When ThNH(101) (P4/nmm, no. 129) is calculated with r2SCAN, the surface energy σ is 0.9 J m⁻².
When ScO(OH) (I4/m, no. 87) is calculated with r²SCAN+rVV10, the G is 23 GPa and the elastic modulus (E) is 64 GPa.
When BeSnAsP (Cc, no. 9) is calculated with HSE06, the calculated min. direct gap is 1.55 eV and the calculated E$_g$^SOC is 1.33 eV.
We ran r²SCAN+rVV10 on CaPbCdF$_6$ (P$\bar{3}$m1, no. 164) and found that its crystallographic density D$_x$ is 6.09 g/cc, its decomposition energy (negative if stable) is 26 meV atom⁻¹ and its cohesive energy of the solid is 4.44 eV/atom.
We ran PBEsol on monoclinic neodymium samarium tantalum nitride (Nd2SmTaN4) (No. 15) and found that its crystallographic density D$_x$ is 9.81 g/cc, its decomposition energy (negative if stable) is 26 meV atom⁻¹ and its total density of states (TDOS) at E$_F$ is 0.23 per eV per atom.
When Hf$_3$Pt$_3$In$_2$Sb (Imm2, no. 44) is calculated with PBEsol, the net spin moment is 0.0 μB/atom.
We ran r2SCAN on Hf$_5$SiN$_3$ (P6$_3$mc, no. 186) and found that its enthalpy of formation is -1.4 eV/atom.
When BaV$_2$O$_6$ (Pmc2$_1$, no. 26) is calculated with r2SCAN, the crystallographic density D$_x$ is 3.65 g/cc, the decomposition energy (negative if stable) is 32 meV atom⁻¹ and the cohesive energy of the solid is 5.97 eV/atom.
We ran HSE06 on Zn$_8$Te$_2$Se$_5$S (P3m1, no. 156) and found that its calculated electronic band gap is 1.3 eV.
When LiMg$_2$InO$_4$ (I4/mmm, no. 139) is calculated with G0W0@r²SCAN, before the exciton, the calculated fundamental gap from G0W0 without electron–hole interaction is 5.17 eV.
When CsAsSeS$_5$ (P1, no. 1) is calculated with r²SCAN+rVV10, the net spin moment is 0.0 μB/atom.
When ThCN (C2/m, no. 12) is calculated with r2SCAN, the G is 37 GPa and the elastic modulus (E) is 99 GPa.